Calculated properties

Formula	Space group	System	Theory	Remark	Result
HgSeS3	P31	-	r²SCAN	-	O2 mass uptake (step 1) 29.8 %
orthorhombic Ta6Mo12Ga5AlB24	No. 25	-	r²SCAN	-	atomic volume 10 A^3/atom
triclinic Ca2TiF6	No. 2	-	r²SCAN	the magnetic order is undecided	maximum local magnetic moment 1.35 Bohr magnetons; magnetization 0.04 T; energy change from FM to the most stable non-FM ordering -39 meV per magnetic atom
MgRu2O5	Cm	-	r²SCAN	-	atomic volume 12 A^3/atom
monoclinic Na5LiB6O12	No. 5	-	HSE06	-	calculated band-gap energy 6.0 eV
hexagonal CoRh	No. 194	-	r²SCAN	-	maximum local magnetic moment 2.20 Bohr magnetons; magnetization 1.28 T; magnitude of the spin polarization at the Fermi level 50 %; energy change from FM to the most stable non-FM ordering 36.4 meV per magnetic atom
tetragonal Fe5Pt3	No. 139	-	r²SCAN	-	calculated band-gap energy 0.0 eV
Fe2P3O10Cl	C2	reaction: cathode_Li	the RPA on a reaction (on r²SCAN's orbitals, with some energies from r²SCAN)	from its rivals	RPA average voltage vs. Li down to 1.5 V 2.88 V
orthorhombic AlGe2MoN5	No. 36	-	r²SCAN	-	atomic volume 11 A^3/atom
triclinic CrTiF8	No. 2	-	r²SCAN+U+rVV10	-	ρ 3.26 g/cm³; energy relative to competing phases 6 meV per atom
tetragonal Ca2LaSnN	No. 123	-	HSE06 with spin-orbit coupling	-	HSE06 energy gap without minus with spin-orbit interaction 0.00 eV
monoclinic Li2CoSn5	No. 5	-	r²SCAN	-	maximum local magnetic moment 1.33 Bohr magnetons; magnetization 0.00 T; magnitude of the spin polarization at the Fermi level 0.00 %